First-principles data

Within SevenNet-l3i5 (machine-learned potential), RuIn3 in P42/mnm, #136 is found to have a mean atomic volume of 23.2 Å³/atom.
Ti2N2O in Cmc21, #36 (strained +3.6% in shear between [100] and [001]) was studied in DFT-PBE, where its strain-induced change in total energy equals 1.597 meV atom⁻¹ and its shear component of the stress tensor equals 0.843 GPa.
SrAgSCl in P4/nmm, #129 was studied in DFT-PBEsol, where its calculated lowest direct band-gap energy E_dir equals 1.248 eV.
Within DFT-PBE, Nb3WO8 in P2/m (-3% uniaxial strain along [010]) is found to have a mean atomic volume of 11.7 Å³/atom.